First-principles data

[DFT-r2SCAN] tetragonal Sr₅InGe₂ [No. 140]: 4p orbital population per Ge atom (occupied states) = 4.0, Ge 4p-band center vs. EF (occupied states) = -1.35 eV
[r2SCAN+rVV10] monoclinic Tl₂U₃S₈ [No. 12]: 6s orbital population per Tl atom (occupied states) = 1.9, Tl 6s-band center vs. EF (occupied states) = -4.46 eV, 6p orbital population per Tl atom (occupied states) = 0.8, 6d orbital population per U atom (occupied states) = 2.5, 5f orbital population per U atom (occupied states) = 2.8, U 5f-band center vs. EF (occupied states) = -1.44 eV
[DFT-r2SCAN] monoclinic Ba₂Pd₂In₃ [No. 12]: 5p orbital population per In atom (occupied states) = 2.4, In 5p-band center vs. EF (occupied states) = -2.34 eV
[r2SCAN+U] monoclinic Fe₅O(PO₄)₃ [No. 11]: 3d orbital population per Fe atom (occupied states) = 6.1, band center ε_3d − E_VBM of occupied Fe states = -4.07 eV, 3p orbital population per P atom (occupied states) = 1.0, band center ε_3p − E_VBM of occupied P states = -6.86 eV, 2p orbital population per O atom (occupied states) = 5.1, band center ε_2p − E_VBM of occupied O states = -4.64 eV
[DFT-r2SCAN] monoclinic LaPd₃Ga₉ [No. 12]: 5d orbital population per La atom (occupied states) = 2.3, La 5d-band center vs. EF (occupied states) = -2.90 eV, 4f orbital population per La atom (occupied states) = 0.2, La 4f-band center vs. EF (occupied states) = -1.82 eV, 4d orbital population per Pd atom (occupied states) = 9.3, Pd 4d-band center vs. EF (occupied states) = -3.84 eV
[DFT-r2SCAN] orthorhombic Ba₃MgZn₇ [No. 63]: 5p orbital population per Ba atom (occupied states) = 6.0, Ba 5p-band center vs. EF (occupied states) = -14.04 eV, 3d orbital population per Zn atom (occupied states) = 10, Zn 3d-band center vs. EF (occupied states) = -7.41 eV
[r2SCAN+U+rVV10] TlCaVBr6 [C2/c]: 6s orbital population per Tl atom (occupied states) = 2.0, band center ε_6s − E_VBM of occupied Tl states = -3.45 eV, 6p orbital population per Tl atom (occupied states) = 0.8, 3d orbital population per V atom (occupied states) = 3.4, band center ε_3d − E_VBM of occupied V states = -1.88 eV, 4p orbital population per Br atom (occupied states) = 5.5
[DFT-r2SCAN] tetragonal Sc₁₀C₃Sb₄ [No. 139]: 5p orbital population per Sb atom (occupied states) = 4.0, Sb 5p-band center vs. EF (occupied states) = -3.71 eV
[DFT-r2SCAN] tetragonal Nb₅Mn₃ [No. 123]: 4d orbital population per Nb atom (occupied states) = 4.2, Nb 4d-band center vs. EF (occupied states) = -2.53 eV, 3d orbital population per Mn atom (occupied states) = 5.9, Mn 3d-band center vs. EF (occupied states) = -1.94 eV
[DFT-r2SCAN] Gd2ZnTiO6 [P21/c]: 5d orbital population per Gd atom (occupied states) = 1.2, band center ε_5d − E_VBM of occupied Gd states = -2.79 eV, 4f orbital population per Gd atom (occupied states) = 7.1, band center ε_4f − E_VBM of occupied Gd states = -2.44 eV, 3d orbital population per Zn atom (occupied states) = 9.9, band center ε_3d − E_VBM of occupied Zn states = -4.23 eV
[DFT-r2SCAN] Ca2MgZn5 [Cmcm]: 3d orbital population per Zn atom (occupied states) = 10, Zn 3d-band center vs. EF (occupied states) = -7.39 eV
[r2SCAN+U] Fischer's salt (K₃Co(NO₂)₆): 2p orbital population per O atom (occupied states) = 4.5, band center ε_2p − E_VBM of occupied O states = -3.48 eV
[DFT-r2SCAN] hexagonal Ti₄ZnGaC₂ [No. 187]: 4p orbital population per Ga atom (occupied states) = 2.3, Ga 4p-band center vs. EF (occupied states) = -2.46 eV, 2p orbital population per C atom (occupied states) = 3.4, C 2p-band center vs. EF (occupied states) = -3.40 eV
[DFT-r2SCAN] cubic Rb₄PbMg₃F₁₂ [No. 229]: 2p orbital population per F atom (occupied states) = 5.8, band center ε_2p − E_VBM of occupied F states = -2.46 eV
[DFT-r2SCAN] tetragonal CeFe₂Si₂ [No. 139]: 5d orbital population per Ce atom (occupied states) = 2.6, Ce 5d-band center vs. EF (occupied states) = -2.75 eV, 4f orbital population per Ce atom (occupied states) = 1.0, Ce 4f-band center vs. EF (occupied states) = -0.44 eV, 3d orbital population per Fe atom (occupied states) = 6.7, Fe 3d-band center vs. EF (occupied states) = -2.72 eV
[DFT-r2SCAN] monoclinic Cs₂Na₃InO₄ [No. 14]: 2p orbital population per O atom (occupied states) = 5.2, band center ε_2p − E_VBM of occupied O states = -0.73 eV
[r2SCAN+U] triclinic Tl₂ZnNp₃O₁₂ [No. 2]: 6s orbital population per Tl atom (occupied states) = 1.9, band center ε_6s − E_VBM of occupied Tl states = -3.17 eV, 6p orbital population per Tl atom (occupied states) = 0.4, band center ε_6p − E_VBM of occupied Tl states = -2.72 eV, 3d orbital population per Zn atom (occupied states) = 9.9, band center ε_3d − E_VBM of occupied Zn states = -4.59 eV
[DFT-r2SCAN] MgPd12Bi3 [P4/mmm]: 4d orbital population per Pd atom (occupied states) = 9.4, Pd 4d-band center vs. EF (occupied states) = -2.84 eV, 6s orbital population per Bi atom (occupied states) = 1.7, Bi 6s-band center vs. EF (occupied states) = -11.45 eV, 6p orbital population per Bi atom (occupied states) = 2.9, Bi 6p-band center vs. EF (occupied states) = -4.78 eV
[DFT-r2SCAN] hexagonal NdCuSn [No. 186]: 5p orbital population per Sn atom (occupied states) = 3.2, Sn 5p-band center vs. EF (occupied states) = -2.37 eV
[DFT-r2SCAN] tetragonal BaCu₄SbP₂ [No. 123]: 5p orbital population per Ba atom (occupied states) = 6.0, Ba 5p-band center vs. EF (occupied states) = -13.56 eV, 3d orbital population per Cu atom (occupied states) = 9.7, Cu 3d-band center vs. EF (occupied states) = -3.24 eV, 5s orbital population per Sb atom (occupied states) = 1.7, Sb 5s-band center vs. EF (occupied states) = -9.73 eV
[DFT-r2SCAN] tetragonal La₂Ni₄ZnSn₃ [No. 115]: 5d orbital population per La atom (occupied states) = 2.3, La 5d-band center vs. EF (occupied states) = -2.37 eV, 4f orbital population per La atom (occupied states) = 0.2, La 4f-band center vs. EF (occupied states) = -1.62 eV, 3d orbital population per Ni atom (occupied states) = 8.9, Ni 3d-band center vs. EF (occupied states) = -1.66 eV
[DFT-r2SCAN] rhombohedral Ba₂SrZn₃F₁₂ [No. 166]: 5p orbital population per Ba atom (occupied states) = 5.9, band center ε_5p − E_VBM of occupied Ba states = -10.06 eV, 3d orbital population per Zn atom (occupied states) = 10, band center ε_3d − E_VBM of occupied Zn states = -2.98 eV, 2p orbital population per F atom (occupied states) = 5.8, band center ε_2p − E_VBM of occupied F states = -2.57 eV
[DFT-r2SCAN] Sm3NiGaS7 [P63]: 3p orbital population per S atom (occupied states) = 4.7, band center ε_3p − E_VBM of occupied S states = -2.36 eV
[DFT-r2SCAN] tetragonal Hf₅Fe₄Ni [No. 123]: 5d orbital population per Hf atom (occupied states) = 3.1, Hf 5d-band center vs. EF (occupied states) = -2.47 eV, 3d orbital population per Fe atom (occupied states) = 6.9, Fe 3d-band center vs. EF (occupied states) = -1.66 eV, 3d orbital population per Ni atom (occupied states) = 8.8, Ni 3d-band center vs. EF (occupied states) = -2.51 eV